Simulation summary

Formula	Space group	Case	Theory	Result
HgBiSb	I4mm, #107	-	r2SCAN+rVV10	computed band gap E<sub>g</sub> 0.00 eV
YCoC2	Amm2	Co and Y on each other's sites, charge: 0	DFT-r2SCAN	defect formation energy E<sub>form</sub> of a closely spaced antisite pair 7.17 eV